baddeleyite-type hafnium oxide, defect pair of an oxygen vacancy and a lanthanum-for-hafnium substitution, O site, CN = 3 (Hf), d_avg = 2.08 Å, M = 0 μB (q = -1), 1 μB (q = -2) / DFT (r2SCAN) (remark: one charge would lose its carrier to a band; such barriers missed their lab check, and real ones can be far lower) / classical activation energy for electron capture at charge -1, from the CC diagram 0.20 eV